The (111) surface of Al10Mn [Fd-3m] (top layer 3 Al, then 3 Al and 6 Al) was studied in r²SCAN, where its workfunction equals 4.32 eV. Within r²SCAN, the (110) surface of PdAsSe [P2_13] (top layer Se, then Pd2AsSe) is found to have a workfunction of 5.16 eV. The (111) surface of MgSc3O [Pm-3m] (top layer O, then Sc3Mg) was studied in r²SCAN, where its workfunction equals 4.20 eV. The (100) surface of Heusler InHfPd2 (top layer HfIn, then 2 Pd) was studied in r²SCAN, where its workfunction equals 4.03 eV. The (111) surface of B20 AlPd (top layer Pd, then 3 Al) was studied in r²SCAN, where its workfunction equals 4.53 eV. The (10-10) surface of SnCdEu [P6_3mc] (top layer half a plane of Eu, then CdSn) was studied in r²SCAN, where its workfunction equals 2.43 eV. Within r²SCAN, the (001) surface of Ti2Sc2SbAs [I4mm] (top layer Sc, then As) is found to have a workfunction of 2.54 eV. Within r²SCAN, the (110) surface of BaGe [Cmcm] (ending in Ba over Ge) is found to have a workfunction of 1.69 eV. Within r²SCAN, the (101) surface of LaYMn4Ge4 [P4/mmm] (ending in 2 Ge over 2 Mn) is found to have a workfunction of 4.67 eV. The (100) surface of YSc4Zn5 [P4/mmm] (ending in YSc4 over 5 Zn) was studied in r²SCAN, where its workfunction equals 3.21 eV. The (01-12) surface of Fe3MnSi4 [R3] (top layer Si, then FeSi) was studied in r²SCAN, where its workfunction equals 4.91 eV. The (100) surface of β-Mg24Y5 (top layer Y, then 2 Mg) was studied in r²SCAN, where its workfunction equals 3.23 eV. Within r²SCAN, the (100) surface of L10 NiCu [P4/mmm] (ending in half a plane of Ni over Cu) is found to have a workfunction of 4.50 eV. Within r²SCAN, the (10-11) surface of Y10Ge3Sb3 [P-62m] (ending in Sb over Y) is found to have a workfunction of 3.31 eV. The (001) surface of SrZn2AlGe [Imm2] (ending in half a plane of Sr over Ge) was studied in r²SCAN, where its workfunction equals 2.38 eV. The (10-11) surface of La16Al13 [P-62m] (ending in LaAl (out of La3Al2) over Al) was studied in r²SCAN, where its workfunction equals 3.11 eV.